- single adsorbed silver atom on (110)-oriented tantalum strained 3% in biaxial tension: r2SCAN+rVV10 (remark: the program warned about an electronic state) shortest interatomic distance to Ta at the equilibrium adsorption site (lowest in energy) 2.75 angstrom, adatom z coordinate at its ground-state site, with the clean surface's topmost atom at z = 0 2.10 angstrom, net Bader charge at the lowest-energy adsorption site -0.45 e, adatom local spin magnetic moment, magnitude, by Hirshfeld analysis at the energetically most favourable site 0.00 μ_B